Computed values

r²SCAN predicts that polar orthorhombic (space group No. 29) Hf$_{0.5}$Zr$_{0.5}$O$_2$ co-substituted with La (6.25% of cation sites) and Ti (3.12% of cation sites) plus compensating O-site vacancies (1.56% of O sites) (stress-free, one Zr$_{15}$Hf$_{14}$La$_2$TiO$_{63}$ SQS, monodomain, 1 = long axis, 3 = polarization direction with fluorite as the nonpolar reference) (remark: not checked against measurements) has a second-order elastic constant C11 of 290 GPa, a second-order elastic constant C22 of 360 GPa, a second-order elastic constant C33 of 356 GPa, a second-order elastic constant C23 of 116 GPa, a second-order elastic constant C13 of 86 GPa and a second-order elastic constant C12 of 110 GPa. LDA predicts that barium-doped Hf$_{0.5}$Zr$_{0.5}$O$_2$ in the polar Pca2_1 phase, Ba on 3.12% of cation sites with compensating V_O on 1.56% of O sites (coherently strained (001) film, -2% biaxial, disorder represented by one Zr$_{16}$Hf$_{15}$BaO$_{63}$ quasirandom cell, single ferroelectric domain, 1-axis long, 3-axis parallel to the fluorite-referenced polarization) (remark: not checked against measurements) has a second-order elastic constant C11 of 445 GPa, a second-order elastic constant C22 of 368 GPa, a second-order elastic constant C33 of 391 GPa, a second-order elastic constant C23 of 139 GPa, a second-order elastic constant C13 of 146 GPa and a second-order elastic constant C12 of 197 GPa. LDA gives wurtzite ZnO with Ga on 8.33% of the cation sites and compensating vacancies on 4.17% of the cation sites (stress-free, one quasi-random Zn42Ga4O48 cell, single domain) (remark: not checked against measurements) a second-order elastic constant C11 of 198 GPa, a second-order elastic constant C12 of 119 GPa, a second-order elastic constant C13 of 105 GPa, a second-order elastic constant C33 of 208 GPa and a second-order elastic constant C44 of 37 GPa. r²SCAN gives aluminum-doped Hf$_{0.5}$Zr$_{0.5}$O$_2$ in the polar Pca2_1 phase, Al on 6.25% of cation sites with compensating V_O on 1.56% of O sites (coherently strained (111) film, -2% biaxial, disorder represented by one Hf$_{15}$Zr$_{15}$Al$_2$O$_{63}$ quasirandom cell, single ferroelectric domain, 1-axis long, 3-axis parallel to the fluorite-referenced polarization) (remark: not checked against measurements; the polar phase is strongly distorted) a second-order elastic constant C11 of 306 GPa, a second-order elastic constant C22 of 409 GPa, a second-order elastic constant C33 of 419 GPa, a second-order elastic constant C23 of 142 GPa, a second-order elastic constant C13 of 111 GPa and a second-order elastic constant C12 of 133 GPa. r²SCAN predicts that Y/Ta co-substituted Pca2₁ HfO$_2$ (Y on 3.12% of cation sites, Ta on 3.12% of cation sites) (stress-free, one Hf$_{30}$YTaO$_{64}$ SQS, monodomain, 1 = long axis, 3 = polarization direction with fluorite as the nonpolar reference) (remark: not checked against measurements) has a second-order elastic constant C11 of 376 GPa, a second-order elastic constant C22 of 412 GPa, a second-order elastic constant C33 of 403 GPa, a second-order elastic constant C23 of 132 GPa, a second-order elastic constant C13 of 108 GPa and a second-order elastic constant C12 of 144 GPa. r²SCAN predicts that gallium-doped ZrO$_2$ in the polar Pca2_1 phase, Ga on 6.25% of cation sites with compensating V_O on 1.56% of O sites (coherently strained (001) film, 0% biaxial, disorder represented by one Zr$_{30}$Ga$_2$O$_{63}$ quasirandom cell, single ferroelectric domain, 1-axis long, 3-axis parallel to the fluorite-referenced polarization) (remark: not checked against measurements) has a second-order elastic constant C11 of 302 GPa, a second-order elastic constant C22 of 375 GPa, a second-order elastic constant C33 of 387 GPa, a second-order elastic constant C23 of 129 GPa, a second-order elastic constant C13 of 94 GPa and a second-order elastic constant C12 of 118 GPa. HSE06 predicts that wurtzite Al$_{0.67}$Sc$_{0.33}$N with 2.08% Be on the cation sublattice and 2.08% O on the anion sublattice (zero pressure, one Al$_{31}$Sc$_{16}$BeN$_{47}$O SQS, single-domain state) (remark: not checked against measurements) has a second-order elastic constant C11 of 306 GPa, a second-order elastic constant C12 of 144 GPa, a second-order elastic constant C13 of 130 GPa, a second-order elastic constant C33 of 204 GPa and a second-order elastic constant C44 of 103 GPa. r²SCAN+rVV10 gives wurtzite AlN with In on 33.3% of the cation sites ((0001) film at +1% biaxial strain, one quasi-random Al32In16N48 cell, single domain) (remark: not checked against measurements) a second-order elastic constant C11 of 313 GPa, a second-order elastic constant C12 of 118 GPa, a second-order elastic constant C13 of 102 GPa, a second-order elastic constant C33 of 310 GPa and a second-order elastic constant C44 of 92 GPa. HSE06 predicts that wurtzite-type GaN with magnesium substituted on 4.17% and silicon on 4.17% of the cation sites (zero pressure, one Ga$_{44}$Mg$_2$Si$_2$N$_{48}$ SQS, single-domain state) (remark: not checked against measurements) has a second-order elastic constant C11 of 363 GPa, a second-order elastic constant C12 of 132 GPa, a second-order elastic constant C13 of 97 GPa, a second-order elastic constant C33 of 394 GPa and a second-order elastic constant C44 of 100 GPa. LDA gives wurtzite Al$_{0.67}$Sc$_{0.33}$N doped with 16.7% La on the cation sites ((0001) film, -1% biaxial strain, one Al$_{24}$Sc$_{16}$La$_8$N$_{48}$ SQS, single-domain) (remark: not checked against measurements) a second-order elastic constant C11 of 204 GPa, a second-order elastic constant C12 of 131 GPa, a second-order elastic constant C13 of 120 GPa, a second-order elastic constant C33 of 196 GPa and a second-order elastic constant C44 of 64 GPa. LDA predicts that wurtzite-type AlN with magnesium substituted on 16.7% and silicon on 16.7% of the cation sites ((0001) film, -1% biaxial strain, one Al$_{32}$Mg$_8$Si$_8$N$_{48}$ SQS, single-domain) (remark: not checked against measurements) has a second-order elastic constant C11 of 383 GPa, a second-order elastic constant C12 of 151 GPa, a second-order elastic constant C13 of 112 GPa, a second-order elastic constant C33 of 364 GPa and a second-order elastic constant C44 of 103 GPa. r²SCAN gives Ti-substituted Pca2₁ Hf$_{0.5}$Zr$_{0.5}$O$_2$, 12.5% of cation sites (coherently strained (001) film, 0% biaxial, disorder represented by one Hf$_{14}$Zr$_{14}$Ti$_4$O$_{64}$ quasirandom cell, single ferroelectric domain, 1-axis long, 3-axis parallel to the fluorite-referenced polarization) (remark: not checked against measurements) a second-order elastic constant C11 of 249 GPa, a second-order elastic constant C22 of 373 GPa, a second-order elastic constant C33 of 370 GPa, a second-order elastic constant C23 of 109 GPa, a second-order elastic constant C13 of 52 GPa and a second-order elastic constant C12 of 85 GPa. LDA gives wurtzite GaN with Zn on 4.17% of the cation sites and Nb on 2.08% of the cation sites (stress-free, one quasi-random Ga45Zn2NbN48 cell, single domain) (remark: not checked against measurements) a second-order elastic constant C11 of 354 GPa, a second-order elastic constant C12 of 138 GPa, a second-order elastic constant C13 of 103 GPa, a second-order elastic constant C33 of 389 GPa and a second-order elastic constant C44 of 91 GPa. PBEsol predicts that wurtzite AlN doped with 33.3% Gd on the cation sites ((0001) film, -3% biaxial strain, one Al$_{32}$Gd$_{16}$N$_{48}$ SQS, single-domain) (remark: not checked against measurements) has a second-order elastic constant C11 of 235 GPa, a second-order elastic constant C12 of 128 GPa, a second-order elastic constant C13 of 125 GPa, a second-order elastic constant C33 of 272 GPa and a second-order elastic constant C44 of 41 GPa. LDA gives polar orthorhombic (space group No. 29) HfO$_2$ co-substituted with La (3.12% of cation sites) and Gd (3.12% of cation sites) plus compensating O-site vacancies (1.56% of O sites) (stress-free, one Hf$_{30}$LaGdO$_{63}$ SQS, monodomain, 1 = long axis, 3 = polarization direction with fluorite as the nonpolar reference) (remark: not checked against measurements) a second-order elastic constant C11 of 403 GPa, a second-order elastic constant C22 of 382 GPa, a second-order elastic constant C33 of 375 GPa, a second-order elastic constant C23 of 128 GPa, a second-order elastic constant C13 of 129 GPa and a second-order elastic constant C12 of 161 GPa. LDA predicts that wurtzite Al0.67Sc0.33N with Y on 16.7% of the cation sites (stress-free, one quasi-random Al24Sc16Y8N48 cell, single domain) (remark: not checked against measurements) has a second-order elastic constant C11 of 258 GPa, a second-order elastic constant C12 of 161 GPa, a second-order elastic constant C13 of 136 GPa, a second-order elastic constant C33 of 151 GPa and a second-order elastic constant C44 of 99 GPa. r²SCAN+rVV10 predicts that wurtzite-type AlN with zinc substituted on 8.33% and titanium on 8.33% of the cation sites ((0001) film, -3% biaxial strain, one Al$_{40}$Zn$_4$Ti$_4$N$_{48}$ SQS, single-domain) (remark: not checked against measurements) has a second-order elastic constant C11 of 422 GPa, a second-order elastic constant C12 of 185 GPa, a second-order elastic constant C13 of 124 GPa, a second-order elastic constant C33 of 417 GPa and a second-order elastic constant C44 of 95 GPa. r²SCAN+rVV10 gives wurtzite-type GaN with zinc substituted on 16.7% and hafnium on 16.7% of the cation sites ((0001) film, +2% biaxial strain, one Ga$_{32}$Zn$_8$Hf$_8$N$_{48}$ SQS, single-domain) (remark: not checked against measurements) a second-order elastic constant C11 of 276 GPa, a second-order elastic constant C12 of 118 GPa, a second-order elastic constant C13 of 108 GPa, a second-order elastic constant C33 of 233 GPa and a second-order elastic constant C44 of 84 GPa. PBEsol gives ZrO$_2$ (polar orthorhombic, Pca2_1) with Ce on 6.25% of cation sites, dopants filling adjacent cation planes in turn, the planes perpendicular to the orthorhombic c axis of the polar phase (cell and ions relaxed to zero stress, Zr$_{30}$Ce$_2$O$_{64}$ cell, single-domain state, 1 along the long axis, 3 along P measured from the fluorite phase) (remark: not checked against measurements) a second-order elastic constant C11 of 352 GPa, a second-order elastic constant C22 of 371 GPa, a second-order elastic constant C33 of 358 GPa, a second-order elastic constant C23 of 127 GPa, a second-order elastic constant C13 of 113 GPa and a second-order elastic constant C12 of 145 GPa. PBEsol gives magnesium-doped ZrO$_2$ in the polar Pca2_1 phase, Mg on 6.25% of cation sites with compensating V_O on 3.12% of O sites (coherently strained (001) film, 0% biaxial, disorder represented by one Zr$_{30}$Mg$_2$O$_{62}$ quasirandom cell, single ferroelectric domain, 1-axis long, 3-axis parallel to the fluorite-referenced polarization) (remark: not checked against measurements) a second-order elastic constant C11 of 291 GPa, a second-order elastic constant C22 of 363 GPa, a second-order elastic constant C33 of 364 GPa, a second-order elastic constant C23 of 126 GPa, a second-order elastic constant C13 of 91 GPa and a second-order elastic constant C12 of 131 GPa. r²SCAN+rVV10 gives wurtzite GaN doped with 33.3% In on the cation sites (zero pressure, one Ga$_{32}$In$_{16}$N$_{48}$ SQS, single-domain state) (remark: not checked against measurements) a second-order elastic constant C11 of 303 GPa, a second-order elastic constant C12 of 128 GPa, a second-order elastic constant C13 of 100 GPa, a second-order elastic constant C33 of 328 GPa and a second-order elastic constant C44 of 76 GPa. PBEsol gives polar orthorhombic (Pca21) ZrO2 with Gd on 3.12% of the cation sites and Ta on 3.12% of the cation sites (stress-free, one quasi-random Zr30GdTaO64 cell, single domain, axis 1 the long one and 3 along the polarization as counted from fluorite) (remark: not checked against measurements) a second-order elastic constant C11 of 356 GPa, a second-order elastic constant C22 of 371 GPa, a second-order elastic constant C33 of 357 GPa, a second-order elastic constant C23 of 124 GPa, a second-order elastic constant C13 of 110 GPa and a second-order elastic constant C12 of 143 GPa. r²SCAN gives polar orthorhombic (Pca21) ZrO$_2$ with Nb on 3.12% of the cation sites and N on 1.56% of the anion sites (stress-free, one Zr$_{31}$NbO$_{63}$N SQS, monodomain, 1 = long axis, 3 = polarization direction with fluorite as the nonpolar reference) (remark: not checked against measurements) a second-order elastic constant C11 of 347 GPa, a second-order elastic constant C22 of 386 GPa, a second-order elastic constant C33 of 383 GPa, a second-order elastic constant C23 of 126 GPa, a second-order elastic constant C13 of 100 GPa and a second-order elastic constant C12 of 130 GPa. r²SCAN+rVV10 predicts that wurtzite GaN:Be (12.5% of cation sites) with compensating N vacancies (4.17% of N sites) (zero pressure, one Ga$_{42}$Be$_6$N$_{46}$ SQS, single-domain state) (remark: not checked against measurements) has a second-order elastic constant C11 of 333 GPa, a second-order elastic constant C12 of 127 GPa, a second-order elastic constant C13 of 93 GPa, a second-order elastic constant C33 of 370 GPa and a second-order elastic constant C44 of 87 GPa. PBEsol gives wurtzite AlN with In on 8.33% of the cation sites and La on 8.33% of the cation sites (stress-free, one quasi-random Al40In4La4N48 cell, single domain) (remark: not checked against measurements) a second-order elastic constant C11 of 301 GPa, a second-order elastic constant C12 of 130 GPa, a second-order elastic constant C13 of 105 GPa, a second-order elastic constant C33 of 300 GPa and a second-order elastic constant C44 of 81 GPa. PBEsol predicts that selenium-substituted Zn$_{0.67}$Mg$_{0.33}$O in the wurtzite structure at an anion-site concentration of 8.33% (zero pressure, one Zn$_{32}$Mg$_{16}$O$_{44}$Se$_4$ SQS, single-domain state) (remark: not checked against measurements) has a second-order elastic constant C11 of 180 GPa, a second-order elastic constant C12 of 103 GPa, a second-order elastic constant C13 of 92 GPa, a second-order elastic constant C33 of 181 GPa and a second-order elastic constant C44 of 38 GPa. HSE06 predicts that wurtzite AlN with Sc on 50% of the cation sites, with the dopants filling whole columns along c (stress-free, Al24Sc24N48 cell, single domain) has a second-order elastic constant C11 of 292 GPa, a second-order elastic constant C12 of 160 GPa, a second-order elastic constant C13 of 140 GPa, a second-order elastic constant C33 of 134 GPa and a second-order elastic constant C44 of 113 GPa. PBEsol predicts that erbium-doped HfO$_2$ in the polar Pca2_1 phase, Er on 6.25% of cation sites with compensating V_O on 1.56% of O sites (coherently strained (111) film, +2% biaxial, disorder represented by one Hf$_{30}$Er$_2$O$_{63}$ quasirandom cell, single ferroelectric domain, 1-axis long, 3-axis parallel to the fluorite-referenced polarization) (remark: not checked against measurements) has a second-order elastic constant C11 of 294 GPa, a second-order elastic constant C22 of 362 GPa, a second-order elastic constant C33 of 363 GPa, a second-order elastic constant C23 of 111 GPa, a second-order elastic constant C13 of 82 GPa and a second-order elastic constant C12 of 108 GPa. r²SCAN gives B-substituted wurtzite AlN (16.7% of all cation sites) with substitution limited to every second c-plane cation layer (no applied stress or strain, Al$_{40}$B$_8$N$_{48}$ cell, mono-domain) (remark: not checked against measurements) a second-order elastic constant C11 of 398 GPa, a second-order elastic constant C12 of 134 GPa, a second-order elastic constant C13 of 113 GPa, a second-order elastic constant C33 of 410 GPa and a second-order elastic constant C44 of 129 GPa. r²SCAN gives wurtzite GaN with Y on 8.33% of the cation sites ((0001) film at +1% biaxial strain, one quasi-random Ga44Y4N48 cell, single domain) (remark: not checked against measurements) a second-order elastic constant C11 of 305 GPa, a second-order elastic constant C12 of 119 GPa, a second-order elastic constant C13 of 100 GPa, a second-order elastic constant C33 of 314 GPa and a second-order elastic constant C44 of 90 GPa. LDA predicts that wurtzite AlN with Lu on 16.7% of the cation sites ((0001) film at +3% biaxial strain, one quasi-random Al40Lu8N48 cell, single domain) (remark: not checked against measurements) has a second-order elastic constant C11 of 295 GPa, a second-order elastic constant C12 of 118 GPa, a second-order elastic constant C13 of 121 GPa, a second-order elastic constant C33 of 210 GPa and a second-order elastic constant C44 of 115 GPa. r²SCAN gives wurtzite AlN doped with 16.7% Y on the cation sites (zero pressure, one Al$_{40}$Y$_8$N$_{48}$ SQS, single-domain state) (remark: not checked against measurements) a second-order elastic constant C11 of 317 GPa, a second-order elastic constant C12 of 137 GPa, a second-order elastic constant C13 of 116 GPa, a second-order elastic constant C33 of 291 GPa and a second-order elastic constant C44 of 97 GPa.